First-principles data

RbCrSe2O8 (P-3, trigonal)
functional: DFT-HSE06
maximum local spin moment: 2.854 Bohr magnetons

NiRe2O8 (P-3), spins parallel
functional: rev-vdW-DF2
maximum local spin moment: 1.577 Bohr magnetons

HoSb2O4I (P4/mmm, tetragonal)
functional: DFT-PBEsol
maximum local spin moment: 3.814 Bohr magnetons

strontium calcium nickel fluoride SrCaNi4F12 (C2/m, monoclinic), (001)-plane biaxial strain: -1%
functional: DFT-PBEsol
maximum local spin moment: 1.693 Bohr magnetons
strain-induced change in total energy: 0.926 meV atom⁻¹
direction-averaged in-plane stress σip (positive for tension): -0.922 GPa